formula, system, theory, remark, ionization potential [eV]
MoSeTe, "sheet, in-plane strain: +1.5%, biaxial", HSE, doubtful, 6.0